With GGA-PBEsol, we obtain for a nickel-for-palladium substitution in PdAuAgIn (space group I-4m2) (1-in-8 replacement) a density of states within about 0.4 eV of the Fermi level of 0.371 states/eV per atom.
With GGA-PBEsol, we obtain for an arsenic-for-selenium substitution (next to 4 Zn) in MgZn₂SSe₂ (space group Imm2) (1-in-10 replacement) a calculated widest gap near the Fermi level of 1.342 eV and a calculated gap between filled and empty levels of 0.000 eV.
With HSE12, we obtain for a chromium-for-iron substitution in ZrFeZn₄ (space group F-43m) (1-in-4 replacement) (remark: doubtful: the moment doesn't fit the electron count, so bands are partly filled on this k-mesh) a calculated gap between filled and empty levels of 0.000 eV, a net spin moment of the cell of 5.5 μB and a largest spin moment on one atom of 3.463 μB.
With LDA, we obtain for a neutral zinc vacancy (site 3 of 6) in Zn₆SSe₂Te₃ (space group Pm) (24-atom simulation cell, with respect to the elemental phases) (remark: doubtful: it includes the strain energy of another functional's geometry) a defect formation energy of 2.41 eV.
Calculations on La₂MnIr₄As₃ (space group C222) with r²SCAN (remark: not the ground state) yield a lattice constant a of 5.943 Å, a lattice constant b of 5.944 Å and a lattice constant c of 10.49 Å.
With TM, we obtain for ThTlAuSeS₂ (space group Cmcm) (remark: doubtful) a mean electron mass of 0.82 m_e.
Calculations on neutral fluorine in an interstitial position in In₈PAs₆Sb (space group Pmm2) (32 atoms per supercell) with HSE yield a calculated widest gap near the Fermi level of 0.281 eV and a calculated gap between filled and empty levels of 0.000 eV.
With HISS, we obtain for the (110) surface of Hf3MnN (space group Cmcm) (6.2 Å film) a net moment of 0.60 μB/atom.
Calculations on Br substituting for S (3-fold site) in stibnite Sb2S3 (space group Pnma) (1 in 24) with rVV10 yield a substitution energy of 0.00 eV.
With r²SCAN, we obtain for the (010) surface plane of Ta₃Nb₂VC₆ (space group C2/m) (4.7 Å thick) a surface energy of 3.56 J/m2.
With r²SCAN, we obtain for Sr₂Au₃Ag (space group Cm) a shortest distance between two atoms of 2.760 Å.
Calculations on a (110) film of Fe2CuAl3 (about 8 Å thick) with HSE12s (remark: doubtful) yield a work function of 4.48 eV.
Calculations on MgZn₅Sc₃As₆ (space group R3) with HSE yield a calculated band gap of 0.00 eV.
With LDA, we obtain for NaLaTi2O6 (space group R3) a calculated widest gap near the Fermi level of 2.253 eV and a calculated gap between filled and empty levels of 2.253 eV.
With LDA, we obtain for a neutral Ne interstitial in CsScHgF6 (space group P312) (27-atom cell, from the pure elements) (remark: doubtful: it includes the strain energy of another functional's geometry) a defect formation energy of -0.05 eV.
With HSE12s, we obtain for a ruthenium-for-chromium substitution in L12-ordered CrPt₃ (1-in-8 replacement) a density of states within about 0.4 eV of the Fermi level of 0.507 states/eV per atom, a spin polarisation near the Fermi level of 18.02 % and a largest spin moment on one atom of 3.843 μB.